First-principles data

At the PBEsol level, Ti2Pt2GeSi in Pmn21 (-0.5% uniaxial strain along [010]) shows an E(ε) − E(0) of 0.254 meV/atom and a σ (uniaxial, tension positive) of -0.969 GPa.